Simulation summary

- wz-Zn0.67Mg0.33O alloyed with S at an anion fraction of 8.33%, no applied stress, one SQS realization with cell contents Zn32Mg16O44S4: LDA (remark: not checked against measurements) longitudinal bulk acoustic wave velocity along the c axis, open circuit 6.82 km/s
- wz-ZnS with a cation-site Mg concentration of 50%, no applied stress, one SQS realization with cell contents Zn24Mg24S48: HSE06 (remark: not checked against measurements) longitudinal bulk acoustic wave velocity along the c axis, open circuit 6.15 km/s
- wurtzite ZnO with Na on 25% of the cation sites and Al on 25% of the cation sites, stress-free, one quasi-random Zn24Na12Al12O48 cell: r²SCAN (remark: not checked against measurements) longitudinal bulk acoustic wave velocity along the c axis, open circuit 6.43 km/s
- wurtzite ZnS with Cd on 4.17% of the cation sites, stress-free, one quasi-random Zn46Cd2S48 cell: r²SCAN+rVV10 (remark: not checked against measurements) longitudinal bulk acoustic wave velocity along the c axis, open circuit 6.01 km/s
- Be/Ge co-substituted wurtzite GaN with cation-site fractions of 25% Be and 25% Ge, no applied stress, one SQS realization with cell contents Ga24Be12Ge12N48: HSE06 (remark: not checked against measurements) longitudinal bulk acoustic wave velocity along the c axis, open circuit 8.59 km/s